Relaxed structures from a DFT study of W at the Σ9 (114)[1-10] symmetric tilt grain boundary in fcc Ir

They can include metastable forms and reference structures, such as a clean host or a free molecule. Learned potentials proposed many of the starting structures, and made any amorphous part.

A periodic cell (Ir199W), relaxed in r2SCAN with the first 36 atoms held:
200
Lattice="10.8752 0 0 5.4376 11.5349 0 0 0 23.2829" pbc="T T T"
Ir 4.758 9.458 0.509
Ir 7.477 9.458 0.509
Ir 10.196 9.458 0.509
Ir 12.914 9.458 0.509
Ir 3.399 4.571 0.567
Ir 6.117 4.571 0.567
Ir 8.836 4.571 0.567
Ir 11.555 4.571 0.567
Ir 0.68 0.226 0.78
Ir 3.399 0.226 0.78
Ir 6.117 0.226 0.78
Ir 8.836 0.226 0.78
Ir 6.117 7.232 1.702
Ir 8.836 7.232 1.702
Ir 11.555 7.232 1.702
Ir 14.274 7.232 1.702
Ir 2.039 2.496 1.785
Ir 4.758 2.496 1.785
Ir 7.477 2.496 1.785
Ir 10.196 2.496 1.785
Ir 4.758 4.405 21.476
Ir 7.477 4.405 21.476
Ir 10.196 4.405 21.476
Ir 12.914 4.405 21.476
Ir 6.117 8.802 21.663
Ir 8.836 8.802 21.663
Ir 11.555 8.802 21.663
Ir 14.274 8.802 21.663
Ir 2.039 1.825 22.407
Ir 4.758 1.825 22.407
Ir 7.477 1.825 22.407
Ir 10.196 1.825 22.407
Ir 4.758 6.691 22.827
Ir 7.477 6.691 22.827
Ir 10.196 6.691 22.827
Ir 12.914 6.691 22.827
Ir 6.118 9.693 2.722
Ir 8.837 9.694 2.722
Ir 11.556 9.694 2.722
Ir 14.275 9.694 2.722
Ir 4.758 5.187 2.881
Ir 7.479 5.187 2.881
Ir 10.195 5.185 2.88
Ir 12.916 5.186 2.881
Ir 0.679 0.716 3.385
Ir 3.398 0.716 3.385
Ir 6.117 0.717 3.385
Ir 8.835 0.716 3.385
Ir 4.759 7.766 3.959
Ir 7.477 7.766 3.959
Ir 10.196 7.766 3.959
Ir 12.915 7.766 3.959
Ir 3.4 3.268 4.178
Ir 6.119 3.27 4.179
Ir 8.837 3.268 4.178
Ir 11.556 3.268 4.18
Ir 7.478 10.378 4.89
Ir 10.197 10.379 4.89
Ir 12.915 10.379 4.89
Ir 15.634 10.379 4.889
Ir 3.399 5.837 5.201
Ir 6.118 5.841 5.209
Ir 8.837 5.837 5.201
Ir 11.556 5.836 5.2
Ir 2.041 1.364 5.624
Ir 4.76 1.365 5.623
Ir 7.479 1.365 5.623
Ir 10.197 1.365 5.624
Ir 6.119 8.442 6.207
Ir 8.838 8.442 6.207
Ir 11.556 8.44 6.207
Ir 14.274 8.442 6.207
Ir 2.039 3.888 6.458
Ir 4.758 3.888 6.457
Ir 7.477 3.888 6.457
Ir 10.195 3.888 6.458
Ir 6.119 10.969 7.14
Ir 8.839 10.968 7.139
Ir 11.557 10.966 7.142
Ir 14.275 10.967 7.139
Ir 4.758 6.518 7.482
Ir 7.479 6.518 7.482
Ir 10.198 6.516 7.482
Ir 12.914 6.516 7.482
Ir 3.4 1.95 7.908
Ir 8.836 1.95 7.908
Ir 6.118 1.951 7.908
Ir 11.555 1.953 7.91
Ir 4.761 9.044 8.518
Ir 7.476 9.044 8.517
Ir 10.197 9.036 8.521
Ir 12.915 9.036 8.521
Ir 3.399 4.574 8.631
Ir 6.118 4.575 8.631
Ir 8.837 4.575 8.631
Ir 11.555 4.576 8.632
Ir 2.042 0.088 9.443
Ir 4.763 0.083 9.443
Ir 7.479 0.083 9.443
Ir 10.199 0.088 9.444
Ir 3.408 7.107 9.793
Ir 6.119 7.121 9.822
Ir 8.829 7.107 9.794
Ir 11.557 7.124 9.834
Ir 2.044 2.733 10.029
Ir 4.759 2.733 10.025
Ir 7.476 2.733 10.026
Ir 10.192 2.733 10.029
Ir 6.12 9.687 10.771
Ir 8.837 9.681 10.769
Ir 11.558 9.682 10.782
Ir 14.278 9.681 10.77
Ir 3.403 4.85 11.177
Ir 8.834 4.85 11.177
Ir 11.556 4.842 11.176
Ir 6.118 4.852 11.18
Ir 3.408 2.012 12.136
Ir 6.118 2.048 12.149
Ir 8.827 2.012 12.136
Ir 11.555 2.063 12.147
Ir 4.756 6.977 12.197
Ir 7.48 6.975 12.199
Ir 10.206 6.952 12.237
Ir 12.906 6.954 12.236
Ir 7.476 11.287 12.422
Ir 10.193 11.281 12.417
Ir 12.922 11.281 12.417
Ir 15.639 11.287 12.423
Ir 4.758 4.307 13.334
Ir 7.478 4.307 13.334
Ir 10.2 4.326 13.344
Ir 12.912 4.327 13.344
Ir 8.839 9.043 13.434
Ir 14.273 9.042 13.436
Ir 6.119 9.023 13.454
Ir 11.557 9.035 13.476
Ir 2.041 1.851 14.359
Ir 4.753 1.854 14.36
Ir 7.481 1.854 14.36
Ir 10.193 1.851 14.359
Ir 6.118 6.349 14.517
W 11.556 6.344 14.515
Ir 3.396 6.353 14.522
Ir 8.84 6.353 14.522
Ir 7.477 10.821 15.031
Ir 10.194 10.826 15.034
Ir 12.918 10.826 15.033
Ir 15.635 10.82 15.032
Ir 3.399 3.774 15.598
Ir 6.117 3.783 15.594
Ir 8.835 3.774 15.598
Ir 11.555 3.79 15.587
Ir 4.752 8.266 15.825
Ir 7.484 8.266 15.825
Ir 10.208 8.258 15.808
Ir 12.902 8.258 15.807
Ir 0.68 1.14 16.527
Ir 3.398 1.169 16.528
Ir 6.118 1.157 16.526
Ir 8.837 1.169 16.528
Ir 4.757 5.701 16.849
Ir 7.478 5.701 16.849
Ir 10.203 5.712 16.821
Ir 12.908 5.711 16.821
Ir 6.118 10.164 17.266
Ir 8.825 10.195 17.286
Ir 11.556 10.168 17.261
Ir 14.286 10.194 17.285
Ir 2.036 3.105 17.843
Ir 4.756 3.101 17.849
Ir 7.479 3.101 17.848
Ir 10.199 3.105 17.843
Ir 6.117 7.647 18.097
Ir 8.838 7.648 18.101
Ir 11.555 7.646 18.103
Ir 14.272 7.648 18.101
Ir 2.041 0.568 18.777
Ir 4.759 0.567 18.779
Ir 7.475 0.567 18.779
Ir 10.194 0.567 18.777
Ir 6.118 5.014 19.133
Ir 11.555 5.022 19.119
Ir 3.408 5.005 19.157
Ir 8.827 5.005 19.157
Ir 4.759 9.582 19.549
Ir 7.476 9.582 19.549
Ir 10.196 9.581 19.543
Ir 12.914 9.581 19.543
Ir 11.554 2.489 20.15
Ir 3.396 2.488 20.16
Ir 6.116 2.49 20.159
Ir 8.837 2.488 20.16
Ir 4.758 6.959 20.277
Ir 7.476 6.96 20.277
Ir 10.196 6.955 20.276
Ir 12.913 6.955 20.275
Ir 6.117 11.44 21.085
Ir 8.836 11.438 21.087
Ir 11.555 11.441 21.082
Ir 14.274 11.438 21.087

A periodic cell (Ir199W), relaxed in r2SCAN with the first 36 atoms held:
200
Lattice="10.8752 0 0 5.4376 11.5349 0 0 0 23.2829" pbc="T T T"
Ir 4.758 9.458 0.509
Ir 7.477 9.458 0.509
Ir 10.196 9.458 0.509
Ir 12.914 9.458 0.509
Ir 3.399 4.571 0.567
Ir 6.117 4.571 0.567
Ir 8.836 4.571 0.567
Ir 11.555 4.571 0.567
Ir 0.68 0.226 0.78
Ir 3.399 0.226 0.78
Ir 6.117 0.226 0.78
Ir 8.836 0.226 0.78
Ir 6.117 7.232 1.702
Ir 8.836 7.232 1.702
Ir 11.555 7.232 1.702
Ir 14.274 7.232 1.702
Ir 2.039 2.496 1.785
Ir 4.758 2.496 1.785
Ir 7.477 2.496 1.785
Ir 10.196 2.496 1.785
Ir 4.758 4.405 21.476
Ir 7.477 4.405 21.476
Ir 10.196 4.405 21.476
Ir 12.914 4.405 21.476
Ir 6.117 8.802 21.663
Ir 8.836 8.802 21.663
Ir 11.555 8.802 21.663
Ir 14.274 8.802 21.663
Ir 2.039 1.825 22.407
Ir 4.758 1.825 22.407
Ir 7.477 1.825 22.407
Ir 10.196 1.825 22.407
Ir 4.758 6.691 22.827
Ir 7.477 6.691 22.827
Ir 10.196 6.691 22.827
Ir 12.914 6.691 22.827
Ir 6.118 9.689 2.725
Ir 8.837 9.688 2.725
Ir 11.556 9.688 2.725
Ir 14.275 9.688 2.725
Ir 4.759 5.179 2.876
Ir 7.477 5.179 2.876
Ir 10.196 5.179 2.878
Ir 12.916 5.179 2.878
Ir 0.679 0.712 3.387
Ir 3.399 0.712 3.388
Ir 6.117 0.711 3.387
Ir 8.834 0.712 3.387
Ir 4.758 7.758 3.961
Ir 7.478 7.758 3.961
Ir 10.196 7.757 3.96
Ir 12.915 7.757 3.96
Ir 3.4 3.262 4.184
Ir 6.119 3.262 4.183
Ir 8.837 3.262 4.184
Ir 11.556 3.262 4.183
Ir 7.479 10.373 4.891
Ir 10.197 10.373 4.892
Ir 12.915 10.373 4.892
Ir 15.634 10.373 4.891
Ir 3.401 5.823 5.193
Ir 6.118 5.823 5.194
Ir 8.835 5.823 5.193
Ir 11.555 5.824 5.195
Ir 2.041 1.357 5.628
Ir 4.76 1.357 5.629
Ir 7.478 1.357 5.63
Ir 10.197 1.357 5.628
Ir 6.118 8.434 6.204
Ir 8.836 8.435 6.206
Ir 11.556 8.435 6.205
Ir 14.277 8.435 6.206
Ir 2.04 3.879 6.464
Ir 4.76 3.879 6.465
Ir 7.475 3.879 6.465
Ir 10.194 3.879 6.464
Ir 6.119 10.958 7.147
Ir 8.84 10.959 7.15
Ir 14.273 10.959 7.15
Ir 11.557 10.956 7.151
Ir 4.762 6.504 7.472
Ir 7.475 6.505 7.472
Ir 10.197 6.503 7.469
Ir 12.915 6.503 7.469
Ir 3.399 1.937 7.916
Ir 6.118 1.93 7.927
Ir 8.837 1.937 7.916
Ir 11.556 1.935 7.914
Ir 4.761 9.035 8.513
Ir 7.475 9.035 8.513
Ir 10.193 9.027 8.509
Ir 12.919 9.028 8.509
Ir 3.4 4.571 8.636
Ir 6.118 4.564 8.641
Ir 8.835 4.571 8.636
Ir 11.555 4.566 8.641
Ir 2.046 0.07 9.472
Ir 4.764 0.065 9.476
Ir 7.477 0.065 9.477
Ir 10.195 0.07 9.471
Ir 3.404 7.088 9.789
Ir 6.118 7.103 9.8
Ir 8.832 7.088 9.789
Ir 11.556 7.068 9.772
Ir 2.037 2.73 10.024
Ir 4.754 2.73 10.031
Ir 7.482 2.73 10.031
Ir 10.2 2.73 10.024
Ir 8.83 9.638 10.783
Ir 11.558 9.605 10.8
Ir 14.286 9.638 10.783
Ir 6.12 9.666 10.786
Ir 3.407 4.843 11.193
Ir 8.829 4.843 11.193
Ir 6.118 4.866 11.196
Ir 11.556 4.874 11.203
Ir 10.206 7.118 12.136
Ir 12.904 7.122 12.135
Ir 6.118 2.048 12.152
Ir 11.555 2.094 12.158
Ir 3.391 2.154 12.174
Ir 8.844 2.154 12.174
Ir 4.754 7.025 12.171
Ir 7.481 7.025 12.17
Ir 7.485 11.324 12.389
Ir 10.209 11.267 12.376
Ir 12.906 11.268 12.375
Ir 15.629 11.323 12.39
Ir 4.759 4.307 13.347
Ir 7.477 4.307 13.347
Ir 2.033 4.307 13.35
Ir 10.204 4.307 13.35
Ir 6.118 9.054 13.466
Ir 8.841 9.067 13.481
W 11.556 9.084 13.473
Ir 14.27 9.068 13.481
Ir 2.041 1.829 14.363
Ir 4.758 1.834 14.364
Ir 7.475 1.834 14.364
Ir 10.193 1.829 14.362
Ir 3.395 6.363 14.489
Ir 6.118 6.375 14.492
Ir 8.84 6.364 14.489
Ir 11.556 6.397 14.45
Ir 7.482 10.837 15.03
Ir 10.209 10.842 15.045
Ir 12.903 10.842 15.046
Ir 15.629 10.837 15.031
Ir 11.555 3.747 15.611
Ir 3.396 3.772 15.601
Ir 6.117 3.766 15.601
Ir 8.838 3.772 15.6
Ir 4.752 8.276 15.824
Ir 7.483 8.276 15.825
Ir 10.204 8.28 15.796
Ir 12.906 8.28 15.796
Ir 0.68 1.168 16.547
Ir 6.117 1.164 16.541
Ir 3.388 1.185 16.552
Ir 8.847 1.185 16.552
Ir 4.756 5.705 16.824
Ir 7.479 5.704 16.823
Ir 10.201 5.71 16.815
Ir 12.909 5.71 16.816
Ir 6.118 10.176 17.263
Ir 8.837 10.173 17.264
Ir 11.556 10.173 17.272
Ir 14.274 10.173 17.264
Ir 2.041 3.103 17.861
Ir 4.758 3.103 17.858
Ir 7.477 3.103 17.858
Ir 10.195 3.103 17.861
Ir 6.117 7.64 18.099
Ir 8.824 7.639 18.113
Ir 11.555 7.642 18.091
Ir 14.285 7.639 18.114
Ir 2.039 0.568 18.787
Ir 4.757 0.567 18.783
Ir 7.478 0.567 18.782
Ir 10.196 0.567 18.788
Ir 3.396 5.027 19.122
Ir 6.118 5.027 19.118
Ir 8.839 5.027 19.122
Ir 11.555 5.025 19.115
Ir 4.759 9.581 19.543
Ir 7.475 9.582 19.544
Ir 10.195 9.579 19.541
Ir 12.915 9.579 19.541
Ir 3.399 2.494 20.165
Ir 6.117 2.497 20.161
Ir 8.835 2.494 20.165
Ir 11.554 2.496 20.164
Ir 4.755 6.958 20.281
Ir 7.479 6.958 20.281
Ir 10.197 6.958 20.278
Ir 12.912 6.957 20.278
Ir 6.117 11.437 21.09
Ir 8.836 11.436 21.082
Ir 11.555 11.438 21.083
Ir 14.274 11.436 21.083

A periodic cell (Ir199W), relaxed in r2SCAN with the first 36 atoms held:
200
Lattice="10.8752 0 0 5.4376 11.5349 0 0 0 23.2829" pbc="T T T"
Ir 4.758 9.458 0.509
Ir 7.477 9.458 0.509
Ir 10.196 9.458 0.509
Ir 12.914 9.458 0.509
Ir 3.399 4.571 0.567
Ir 6.117 4.571 0.567
Ir 8.836 4.571 0.567
Ir 11.555 4.571 0.567
Ir 0.68 0.226 0.78
Ir 3.399 0.226 0.78
Ir 6.117 0.226 0.78
Ir 8.836 0.226 0.78
Ir 6.117 7.232 1.702
Ir 8.836 7.232 1.702
Ir 11.555 7.232 1.702
Ir 14.274 7.232 1.702
Ir 2.039 2.496 1.785
Ir 4.758 2.496 1.785
Ir 7.477 2.496 1.785
Ir 10.196 2.496 1.785
Ir 4.758 4.405 21.476
Ir 7.477 4.405 21.476
Ir 10.196 4.405 21.476
Ir 12.914 4.405 21.476
Ir 6.117 8.802 21.663
Ir 8.836 8.802 21.663
Ir 11.555 8.802 21.663
Ir 14.274 8.802 21.663
Ir 2.039 1.825 22.407
Ir 4.758 1.825 22.407
Ir 7.477 1.825 22.407
Ir 10.196 1.825 22.407
Ir 4.758 6.691 22.827
Ir 7.477 6.691 22.827
Ir 10.196 6.691 22.827
Ir 12.914 6.691 22.827
Ir 6.118 9.694 2.724
Ir 8.838 9.693 2.724
Ir 11.556 9.699 2.722
Ir 14.274 9.693 2.724
Ir 4.758 5.184 2.881
Ir 7.478 5.184 2.88
Ir 10.196 5.186 2.886
Ir 12.916 5.186 2.885
Ir 0.679 0.716 3.39
Ir 3.404 0.714 3.37
Ir 6.117 0.719 3.39
Ir 8.83 0.714 3.37
Ir 4.757 7.769 3.957
Ir 7.479 7.769 3.957
Ir 10.198 7.77 3.959
Ir 12.914 7.771 3.959
Ir 3.399 3.267 4.184
Ir 6.119 3.275 4.191
Ir 8.839 3.266 4.184
Ir 11.556 3.27 4.181
Ir 7.477 10.381 4.891
Ir 10.194 10.386 4.892
Ir 12.918 10.386 4.892
Ir 15.635 10.381 4.891
Ir 6.118 5.843 5.205
Ir 11.556 5.84 5.206
Ir 3.407 5.855 5.195
Ir 8.829 5.855 5.195
Ir 2.025 1.367 5.636
Ir 4.757 1.368 5.632
Ir 7.482 1.368 5.633
Ir 10.214 1.367 5.636
Ir 6.119 8.42 6.2
Ir 8.835 8.449 6.21
Ir 11.556 8.444 6.211
Ir 14.278 8.45 6.21
Ir 2.035 3.884 6.463
Ir 4.754 3.894 6.462
Ir 7.482 3.893 6.462
Ir 10.2 3.884 6.463
Ir 8.839 10.978 7.143
Ir 11.557 10.979 7.146
Ir 14.274 10.978 7.143
Ir 6.12 10.995 7.152
Ir 4.756 6.52 7.489
Ir 7.482 6.52 7.489
Ir 10.2 6.523 7.486
Ir 12.913 6.523 7.486
Ir 3.379 1.966 7.913
Ir 6.118 1.956 7.918
Ir 8.857 1.966 7.912
W 11.556 1.965 7.934
Ir 4.759 9.048 8.52
Ir 7.478 9.047 8.52
Ir 10.194 9.052 8.52
Ir 12.918 9.051 8.52
Ir 3.395 4.584 8.637
Ir 6.118 4.572 8.634
Ir 8.841 4.584 8.637
Ir 11.556 4.566 8.625
Ir 2.023 0.099 9.441
Ir 10.217 0.1 9.441
Ir 4.752 0.091 9.456
Ir 7.489 0.091 9.457
Ir 3.397 7.116 9.817
Ir 6.119 7.126 9.824
Ir 8.84 7.117 9.818
Ir 11.556 7.153 9.843
Ir 4.753 2.739 10.029
Ir 7.483 2.739 10.029
Ir 2.027 2.755 10.04
Ir 10.209 2.755 10.04
Ir 6.12 9.69 10.765
Ir 8.851 9.655 10.789
Ir 11.558 9.7 10.768
Ir 14.265 9.654 10.789
Ir 3.405 4.867 11.185
Ir 6.119 4.857 11.185
Ir 8.832 4.867 11.185
Ir 11.556 4.868 11.181
Ir 6.118 2.061 12.148
Ir 3.405 2.046 12.154
Ir 8.831 2.045 12.153
Ir 11.555 2.047 12.151
Ir 4.758 6.992 12.201
Ir 7.477 6.993 12.201
Ir 10.196 6.983 12.205
Ir 12.916 6.983 12.205
Ir 7.482 11.291 12.408
Ir 10.197 11.291 12.412
Ir 12.918 11.29 12.412
Ir 15.633 11.29 12.409
Ir 2.042 4.303 13.337
Ir 4.76 4.3 13.339
Ir 7.478 4.3 13.339
Ir 10.196 4.303 13.336
Ir 6.119 9.049 13.437
Ir 11.556 9.044 13.44
Ir 8.838 9.04 13.458
Ir 14.275 9.04 13.458
Ir 2.039 1.844 14.364
Ir 4.759 1.841 14.364
Ir 7.476 1.841 14.364
Ir 10.196 1.844 14.364
Ir 3.401 6.348 14.519
Ir 6.119 6.347 14.516
Ir 8.836 6.348 14.519
Ir 11.556 6.348 14.517
Ir 7.477 10.825 15.03
Ir 10.197 10.824 15.031
Ir 12.915 10.824 15.031
Ir 15.635 10.824 15.03
Ir 3.399 3.77 15.598
Ir 6.118 3.768 15.6
Ir 8.836 3.769 15.598
Ir 11.555 3.769 15.597
Ir 4.759 8.264 15.822
Ir 7.477 8.264 15.822
Ir 10.197 8.264 15.823
Ir 12.914 8.264 15.823
Ir 0.68 1.156 16.531
Ir 3.4 1.158 16.532
Ir 6.118 1.159 16.532
Ir 8.836 1.158 16.532
Ir 4.76 5.695 16.843
Ir 7.477 5.695 16.842
Ir 10.196 5.694 16.842
Ir 12.915 5.694 16.842
Ir 6.118 10.168 17.265
Ir 8.837 10.168 17.265
Ir 11.556 10.168 17.266
Ir 14.275 10.168 17.266
Ir 2.04 3.095 17.852
Ir 4.758 3.095 17.852
Ir 7.478 3.095 17.852
Ir 10.196 3.095 17.852
Ir 6.117 7.64 18.102
Ir 8.836 7.64 18.101
Ir 11.555 7.639 18.102
Ir 14.274 7.64 18.101
Ir 2.039 0.564 18.78
Ir 4.758 0.564 18.78
Ir 7.477 0.564 18.78
Ir 10.196 0.564 18.78
Ir 3.399 5.016 19.13
Ir 6.118 5.016 19.129
Ir 8.836 5.016 19.13
Ir 11.555 5.017 19.127
Ir 4.758 9.579 19.544
Ir 7.477 9.579 19.544
Ir 10.195 9.579 19.544
Ir 12.915 9.579 19.545
Ir 3.397 2.49 20.16
Ir 6.117 2.49 20.16
Ir 8.836 2.49 20.16
Ir 11.554 2.49 20.16
Ir 4.757 6.954 20.279
Ir 7.477 6.954 20.279
Ir 10.195 6.954 20.279
Ir 12.914 6.954 20.279
Ir 6.117 11.437 21.084
Ir 8.836 11.437 21.084
Ir 11.555 11.437 21.083
Ir 14.274 11.437 21.085

A slab (Ir199W), relaxed in r2SCAN with the first 36 atoms held:
200
Lattice="10.8752 0 0 5.4376 11.5349 0 0 0 35.73" pbc="T T F"
Ir 2.04 4.224 15.573
Ir 4.759 4.224 15.573
Ir 7.477 4.224 15.573
Ir 10.196 4.224 15.573
Ir 6.118 8.422 16.151
Ir 8.837 8.422 16.151
Ir 11.555 8.422 16.151
Ir 14.274 8.422 16.151
Ir 2.04 1.862 16.715
Ir 4.759 1.862 16.715
Ir 7.477 1.862 16.715
Ir 10.196 1.862 16.715
Ir 4.759 6.303 17.214
Ir 7.477 6.303 17.214
Ir 10.196 6.303 17.214
Ir 12.915 6.303 17.214
Ir 4.759 9.906 17.844
Ir 7.477 9.906 17.844
Ir 10.196 9.906 17.844
Ir 12.915 9.906 17.844
Ir 3.399 4.138 17.882
Ir 6.118 4.138 17.882
Ir 8.837 4.138 17.882
Ir 11.555 4.138 17.882
Ir 0.68 0.536 18.513
Ir 3.399 0.536 18.513
Ir 6.118 0.536 18.513
Ir 8.837 0.536 18.513
Ir 6.118 7.629 19.012
Ir 8.837 7.629 19.012
Ir 11.555 7.629 19.012
Ir 14.274 7.629 19.012
Ir 2.04 2.655 19.575
Ir 4.759 2.655 19.575
Ir 7.477 2.655 19.575
Ir 10.196 2.655 19.575
Ir 3.401 1.843 6.5
Ir 6.119 1.843 6.5
Ir 8.838 1.843 6.5
Ir 11.557 1.843 6.5
Ir 7.479 11.048 7.016
Ir 10.198 11.048 7.016
Ir 12.917 11.048 7.016
Ir 15.636 11.048 7.016
Ir 2.041 4.011 7.608
Ir 4.76 4.011 7.608
Ir 7.479 4.011 7.608
Ir 10.198 4.011 7.608
Ir 6.119 8.863 7.998
Ir 8.838 8.863 7.998
Ir 11.557 8.863 7.998
Ir 14.275 8.863 7.998
Ir 2.04 1.548 8.663
Ir 4.759 1.548 8.663
Ir 7.478 1.548 8.663
Ir 10.197 1.548 8.663
Ir 3.401 6.06 8.781
Ir 6.12 6.06 8.781
Ir 8.839 6.06 8.781
Ir 11.558 6.061 8.781
Ir 7.479 10.556 9.517
Ir 10.198 10.556 9.517
Ir 12.916 10.556 9.518
Ir 15.635 10.556 9.517
Ir 3.4 3.508 9.859
Ir 6.119 3.508 9.859
Ir 8.837 3.508 9.859
Ir 11.556 3.508 9.859
Ir 4.758 7.959 10.163
Ir 7.477 7.959 10.163
Ir 10.196 7.959 10.163
Ir 12.915 7.959 10.163
Ir 0.681 0.903 10.875
Ir 3.4 0.903 10.875
Ir 6.119 0.903 10.875
Ir 8.838 0.903 10.875
Ir 4.758 5.462 11.095
Ir 7.477 5.462 11.095
Ir 10.196 5.462 11.095
Ir 12.915 5.462 11.095
Ir 6.119 9.915 11.723
Ir 8.837 9.915 11.723
Ir 11.556 9.915 11.723
Ir 14.275 9.915 11.723
Ir 2.04 2.856 12.109
Ir 4.759 2.856 12.109
Ir 7.478 2.856 12.109
Ir 10.197 2.856 12.109
Ir 6.118 7.391 12.469
Ir 8.837 7.391 12.469
Ir 11.556 7.391 12.469
Ir 14.275 7.391 12.469
Ir 2.041 0.29 13.168
Ir 4.759 0.29 13.168
Ir 7.478 0.29 13.168
Ir 10.197 0.29 13.168
Ir 3.399 4.801 13.339
Ir 6.118 4.801 13.34
Ir 8.837 4.801 13.339
Ir 11.556 4.801 13.34
Ir 4.759 9.324 14.005
Ir 7.478 9.324 14.005
Ir 10.197 9.324 14.005
Ir 12.915 9.324 14.005
Ir 3.4 2.228 14.401
Ir 6.118 2.228 14.401
Ir 8.837 2.228 14.401
Ir 11.556 2.228 14.401
Ir 4.758 6.699 14.641
Ir 7.478 6.699 14.642
Ir 10.196 6.699 14.642
Ir 12.915 6.699 14.642
Ir 6.117 11.208 15.567
Ir 8.836 11.206 15.564
Ir 11.555 11.209 15.568
Ir 14.273 11.207 15.564
Ir 4.757 5.44 20.174
Ir 7.478 5.439 20.175
Ir 10.194 5.44 20.151
Ir 12.915 5.439 20.152
Ir 6.118 9.987 20.15
Ir 8.836 9.986 20.152
Ir 11.555 9.987 20.154
Ir 14.274 9.986 20.152
Ir 0.68 0.928 21.082
Ir 3.4 0.929 21.083
Ir 6.118 0.93 21.084
Ir 8.836 0.929 21.083
Ir 4.759 7.999 21.33
Ir 7.477 7.998 21.33
Ir 10.197 7.992 21.328
Ir 12.914 7.992 21.328
Ir 11.556 3.546 21.734
Ir 3.398 3.551 21.721
Ir 6.118 3.554 21.724
Ir 8.838 3.551 21.721
Ir 7.478 10.561 22.381
Ir 10.196 10.566 22.388
Ir 12.915 10.566 22.388
Ir 15.633 10.561 22.381
Ir 3.406 6.051 22.537
Ir 8.832 6.051 22.537
Ir 6.119 6.056 22.566
Ir 11.556 6.052 22.566
Ir 2.042 1.62 23.253
Ir 4.762 1.622 23.256
Ir 7.475 1.622 23.256
Ir 10.195 1.62 23.253
Ir 6.118 8.625 23.628
Ir 8.841 8.623 23.623
Ir 11.556 8.622 23.617
Ir 14.271 8.623 23.623
Ir 2.039 4.148 24.008
Ir 4.756 4.149 24.005
Ir 7.48 4.149 24.005
Ir 10.198 4.148 24.008
Ir 6.118 11.222 24.629
Ir 8.82 11.246 24.614
Ir 11.556 11.222 24.634
Ir 14.291 11.246 24.614
Ir 4.756 6.673 24.857
Ir 7.483 6.673 24.858
Ir 10.205 6.673 24.863
Ir 12.908 6.673 24.863
Ir 3.397 2.191 25.562
Ir 6.118 2.183 25.568
Ir 8.839 2.191 25.562
Ir 11.555 2.156 25.56
Ir 4.75 9.269 25.867
Ir 7.487 9.269 25.867
Ir 10.21 9.259 25.886
Ir 12.901 9.258 25.886
Ir 3.398 4.793 26.208
Ir 6.119 4.79 26.207
Ir 8.841 4.793 26.208
Ir 11.557 4.79 26.222
Ir 2.047 0.279 26.942
Ir 4.761 0.284 26.927
Ir 7.478 0.284 26.927
Ir 10.192 0.278 26.942
Ir 6.118 7.311 27.066
Ir 8.863 7.313 27.08
W 11.556 7.306 27.125
Ir 14.25 7.313 27.08
Ir 2.036 3.087 27.719
Ir 4.757 3.101 27.727
Ir 7.481 3.101 27.727
Ir 10.202 3.087 27.719
Ir 6.119 9.768 28.112
Ir 8.844 9.778 28.122
Ir 14.27 9.778 28.122
Ir 11.557 9.745 28.154
Ir 3.396 5.269 28.715
Ir 6.12 5.266 28.717
Ir 8.843 5.269 28.716
Ir 11.557 5.287 28.732
Ir 4.771 7.593 29.223
Ir 7.468 7.593 29.223
Ir 10.187 7.629 29.257
Ir 12.926 7.629 29.257
